Simulation summary

compound	symmetry	case	theory	result
CoCu	C2/m, monoclinic	ε_[100] = +0.8%, uniaxial	PET-OMat-S (machine-learned potential)	energy relative to the unstrained cell 0.363 meV/atom; uniaxial stress, positive in tension 1.264 GPa
C	R-3m, rhombohedral	+2% (0001) biaxial strain	rev-vdW-DF2	energy relative to the unstrained cell 25.17 meV/atom; mean in-plane stress, positive in tension 22.02 GPa
Mg3CTe	Pm-3m, cubic	+1.6% biaxial strain parallel to (001), zero out-of-plane strain	DFT (PBEsol)	energy relative to the unstrained cell 4.668 meV/atom; mean in-plane stress, positive in tension 2.554 GPa
α-Sn	Fd-3m	+0.5% biaxial strain in the (111) plane	MACE-MPA-0 (machine-learned potential)	energy relative to the unstrained cell 0.275 meV/atom; mean in-plane stress, positive in tension 0.244 GPa
anatase TiO2	-	+2% (001) biaxial strain	PET-OMat-S (machine-learned potential)	energy relative to the unstrained cell 8.143 meV/atom; mean in-plane stress, positive in tension 5.390 GPa
TaW3GeSi7	Cm, monoclinic	ε_[010] = +1.5%, uniaxial	DFT (r2SCAN)	energy relative to the unstrained cell 2.594 meV/atom; uniaxial stress, positive in tension 4.112 GPa
GeBiSbTe4	R3m, rhombohedral	+0.8% (0001) biaxial strain	rVV10	energy relative to the unstrained cell 0.855 meV/atom; mean in-plane stress, positive in tension 0.491 GPa
defect chalcopyrite CdIn2Se4	-	+1.2% (100) biaxial strain	DFT (PBE)	energy relative to the unstrained cell 0.668 meV/atom; mean in-plane stress, positive in tension 0.399 GPa